At the B2GP-PLYP-D3(BJ)//ωB97X-D3(BJ) level, the gas-phase dissociation RuEt(CO) → RuEt + CO (remark: not checked against measurements; a species has a lower, rearranged form) shows a bond cleavage energy at 0 K of 2.59 eV.
According to B2GP-PLYP-D3(BJ)//ωB97X-D3(BJ), the gas-phase dissociation CMe4 → tBu + CH3 (parent molecule: neopentane) (remark: not checked against measurements) has a bond cleavage energy at 0 K of 3.56 eV.
At the B2GP-PLYP-D3(BJ)//ωB97X-D3(BJ) level, the reaction GaCl2(OSiH3)(g) → GaCl(OSiH3)(g) + Cl(g) (remark: not checked against measurements) shows a bond cleavage energy at 0 K of 4.15 eV.
At the CCSD(T)//ωB97X-D3(BJ) level, the dissociation of gaseous SiCl(NH2)3 into SiCl(NH2)2 and NH2 (remark: not checked against measurements) shows a bond cleavage energy at 0 K of 4.79 eV.
According to PBE0-D3(BJ)//ωB97X-D3(BJ), the gas-phase dissociation IrH(PF3)3 → Ir(PF3)3 + H (remark: not checked against measurements) has a bond cleavage energy at 0 K of 3.40 eV.
At the ωB97M-V//ωB97X-D3(BJ) level, the gas-phase dissociation Ge(vinyl)3 → Ge(vinyl)2 + C2H3 (remark: not checked against measurements) shows a bond cleavage energy at 0 K of 2.22 eV.
At the CCSD(T)//ωB97X-D3(BJ) level, the reaction SbCl2I(g) → SbClI(g) + Cl(g) (remark: not checked against measurements) shows a bond cleavage energy at 0 K of 3.26 eV.
At the r2SCAN-D4//ωB97X-D3(BJ) level, the reaction MoF5(NH2)(g) → MoF4(NH2)(g) + F(g) (remark: not checked against measurements) shows a bond cleavage energy at 0 K of 3.63 eV.
At the PBE0-D3(BJ)//ωB97X-D3(BJ) level, the gas-phase dissociation Ni(CO)3(PMe3) → Ni(CO)3 + PMe3 (remark: not checked against measurements) shows a bond cleavage energy at 0 K of 1.46 eV.
At the CCSD(T)//ωB97X-D3(BJ) level, the gas-phase dissociation TiCl2(OH)2 → TiCl(OH)2 + Cl (remark: not checked against measurements; some of this molecule's thresholds have a large triples correction) shows a bond cleavage energy at 0 K of 4.09 eV.
At the CCSD(T)//ωB97X-D3(BJ) level, the gas-phase dissociation GaH3(OMe2) → GaH2(OMe2) + H (remark: not checked against measurements) shows a bond cleavage energy at 0 K of 3.56 eV.
According to PBE0-D3(BJ)//ωB97X-D3(BJ), the reaction GaOI(g) → GaI(g) + O(g) (remark: not checked against measurements) has a bond cleavage energy at 0 K of 3.08 eV.
At the r2SCAN-D4//ωB97X-D3(BJ) level, the gas-phase dissociation WO2(OMe) → WO(OMe) + O (remark: not checked against measurements) shows a bond cleavage energy at 0 K of 7.44 eV.
At the CCSD(T)//ωB97X-D3(BJ) level, the reaction MoF2Cl2(g) → MoF2Cl(g) + Cl(g) (remark: not checked against measurements) shows a bond cleavage energy at 0 K of 3.25 eV.
At the PBE0-D3(BJ)//ωB97X-D3(BJ) level, CF3CH=CHF → CF3CHCF + H (gas phase) (parent molecule: (E)-1,3,3,3-tetrafluoropropene) (remark: not checked against measurements) shows a bond cleavage energy at 0 K of 4.68 eV.
According to ωB97M-V//ωB97X-D3(BJ), the gas-phase dissociation SeMe(CF3) → Se(CF3) + CH3 (remark: not checked against measurements) has a bond cleavage energy at 0 K of 2.80 eV.